## La5B2O2N4 (C2/m)
r2SCAN meta-GGA results
NN B–N separation: 1.49 angstrom
NN La–N separation: 2.46 angstrom
NN La–O separation: 2.56 angstrom